DFT results

Within PBEsol on HSE06 geometries, an interstitial H atom complexed with Li incorporated on the Ga sublattice in beta-gallium oxide (charge 0, spin 1/2, on the Ga site with 4 O at a mean 1.84 Å, about C1 symmetry, nucleus: Ga with 6 O at 1.92 to 2.08 Å, 2.0 Å from the atom with the most spin) (remark: the sign means little, as η is near 1) is found to have a quadrupole coupling eQVzz/h of ⁶⁹Ga of 9.83 MHz.